Computed values

According to PBEsol+DMFT, the (101̄0) facet of cesium manganese bromide (CsMnBr₃) (P6₃/mmc) (6.5 Å film) (remark: not the ground state) has a largest long-lived d-shell local moment in the paramagnetic state of 4.870 μ_B and a largest instantaneous d-shell magnetic moment of 4.882 μ_B.
At the PBEsol+DMFT level, a film with its surfaces parallel to the (111) planes of Pd₆Zn₂B (about 9 Å thick (on the ordered crystal's own axes), with Rh for the outermost Pd) shows a largest long-lived d-shell local moment in the paramagnetic state of 0.201 μ_B, a largest instantaneous d-shell magnetic moment of 1.200 μ_B and a quasiparticle mass enhancement factor m*/mb of 1.296.
According to PBEsol+DMFT, the (100) surface of CoTi2S4 (C2/m) (16.4 Å film) has a largest long-lived d-shell local moment in the paramagnetic state of 0.603 μ_B, a largest instantaneous d-shell magnetic moment of 1.600 μ_B and a quasiparticle mass enhancement factor m*/mb of 1.592.
According to PBEsol+DMFT, the (110) surface of TiMnAl2 (P4/mmm) (5.9 Å film) has a largest long-lived d-shell local moment in the paramagnetic state of 3.374 μ_B and a largest instantaneous d-shell magnetic moment of 3.539 μ_B.
At the PBEsol+DMFT level, the VMn₂As(110) surface (Fm3̄m) (4.0 Å film) shows a largest long-lived d-shell local moment in the paramagnetic state of 1.286 μ_B, a largest instantaneous d-shell magnetic moment of 2.347 μ_B and a quasiparticle mass enhancement factor m*/mb of 2.466.
At the PBEsol+DMFT level, the YFeAl₄(001) surface (Pmma) (13.3 Å film) shows a largest long-lived d-shell local moment in the paramagnetic state of 0.564 μ_B, a largest instantaneous d-shell magnetic moment of 1.762 μ_B and a quasiparticle mass enhancement factor m*/mb of 1.271.
According to PBEsol+DMFT, Hf₅Rh₄Zn (P4/mmm) has a largest long-lived d-shell local moment in the paramagnetic state of 0.080 μ_B, a largest instantaneous d-shell magnetic moment of 1.231 μ_B and a quasiparticle mass enhancement factor m*/mb of 1.056.
At the PBEsol+DMFT level, Ta₄CoP (I422) shows a largest long-lived d-shell local moment in the paramagnetic state of 0.116 μ_B and a largest instantaneous d-shell magnetic moment of 1.460 μ_B.
At the PBEsol+DMFT level, CrInSe3 (Cmc21) shows a largest long-lived d-shell local moment in the paramagnetic state of 3.285 μ_B and a largest instantaneous d-shell magnetic moment of 3.480 μ_B.
At the PBEsol+DMFT level, NiPS (P21/c) shows a largest long-lived d-shell local moment in the paramagnetic state of 0.146 μ_B, a largest instantaneous d-shell magnetic moment of 1.062 μ_B and a quasiparticle mass enhancement factor m*/mb of 1.245.
At the PBEsol+DMFT level, the Hf₃Mn₂Pd(110) surface (P4/mmm) (6.7 Å film) shows a largest long-lived d-shell local moment in the paramagnetic state of 1.984 μ_B, a largest instantaneous d-shell magnetic moment of 2.672 μ_B and a quasiparticle mass enhancement factor m*/mb of 2.626.
According to PBEsol+DMFT, Sn replacing Cr (SnCr) in Ta₂MoCrN₄ (P6̄m2) (1 in 4) has a largest long-lived d-shell local moment in the paramagnetic state of 1.069 μ_B and a largest instantaneous d-shell magnetic moment of 2.198 μ_B.